Ca on Al's site next to Ga on Al's site in wurtzite AlN (space group P63mc) (charge 0, spin 1/2, about C1 symmetry, nucleus: Ca with 5 N at 2.18 to 2.92 Å, part of the defect, 2.22 Å from the atom with the most spin) was studied in PBEsol on HSE06 geometries, where its ⁴³Ca quadrupolar coupling constant C$_Q$ equals -3.59 MHz and its integrated spin magnetization in the atom's Voronoi volume equals 0.047 electrons.